{"compound": "GeSi3", "space_group": "#156", "system": "neutral vacancy on the Si sublattice (VSi) (next to 4 Si), 72-atom cell, Si-rich", "method": "r2SCAN meta-GGA", "remark": "doubtful", "formation energy [eV]": 2.8}